| Formula | Space group | Theory | Result |
|---|---|---|---|
| CaTaO₃ | Pm3̄m, #221 | PBE | formation energy -2.76 eV atom⁻¹ |
| Li₂HN | R3m, #160 | optB88-vdW | theoretical bandgap energy 2.81 eV |